Compound, Symmetry, System, Theory, Remark, Result, lab value
delafossite CuGaO2, R-3m, "Au substituting for Ga, 7.69% Au", hybrid DFT (HSE06), -, lattice parameter a 3.006 Å; unit-cell edge length c 17.15 Å; avg. dopant–NN distance (6 neighbors) 2.168 Å; volume change per atom 1.854 %, -
Zr₂Si (dizirconium silicide), P6̄2m, "(101̄0) slab, 6.3 Å thin film", hybrid DFT (HSE06), -, calculated bandgap energy 0.00 eV, "bulk Zr2Si (tetragonal, I4/mcm): band gap = 0 eV (metallic, no gap)"
tetragonal yttrium dicarbide, -, "N-for-C substitution (N_C), on 1 of 16 sublattice sites", r2SCAN+rVV10, -, density of states within about 0.4 eV of the Fermi energy 0.240 states/eV per atom, -
RhMnSe4, P2/m, "sheet, 2 layers", rev-vdW-DF2, doubtful: this method may have relaxed the cell to another structure than the given one, work function φ 5.40 eV, -
SrB₂C₂, -, "(100)-oriented film, approximately 8 Å in thickness, {110}-oriented with respect to the parent tetragonal axes", DFT (r2SCAN), -, conduction band minimum below the vacuum level 3.22 eV, -
WRh₈, -, "(110)-oriented film, thickness ≈ 11 Å, indexed as {100} in the underlying cubic cell", DFT (PBEsol), -, lattice parameter a 3.796 Å; b lattice parameter 11.40 Å; avg. NN distance rNN 2.627 Å; thickness d from the bottommost to the topmost atom 9.356 Å, -
BaMg₂Bi₂, I4/mmm, -, mBEEF, -, electron effective mass 0.22 mₑ, -
BaZnGe, -, "(112̄0)-oriented film, thickness ~9 Å, Ca replacing the outermost Ba atoms", optB88-vdW, -, conduction band minimum below the vacuum level 3.56 eV, -
Sr₂RuRhGe₂, P4̄m2, "neutral Rh-on-Ge antisite defect (Rh_Ge), 24-atom host supercell", MS-PBEl, -, density of states within about 0.4 eV of the Fermi energy 0.517 states/eV per atom, -
FeSi-type PtAl, -, "Ta-for-Pt substitution (Ta_Pt), on 1 of 32 sublattice sites", r2SCAN+rVV10, -, energy of substitution 3.48 eV, -
WCo₃, I4/mmm, "Cu-for-Co substitution (Cu_Co) (site 3 of 3), on 1 of 24 sublattice sites", DFT (r2SCAN), -, density of states within about 0.4 eV of the Fermi energy 0.636 states/eV per atom; degree of spin polarisation around EF -17.11 %; net magnetic moment of the simulation cell (spin only) 11.33 μB; maximum local spin moment 1.251 μB, -
Ba2ScTiO6, Fm-3m, "neutral O vacancy, 30-atom cell, from the pure elements", MACE-MPA-0 (machine-learned potential), -, ΔEf 0.03 eV, -